crystal	symmetry	system	theory	electronic density of states near the Fermi level (within about 0.4 eV) [states/eV per atom]
A15 Mo3Al	Pm-3n	Sn substituting for Mo, 1 in 24	PBEsol	0.510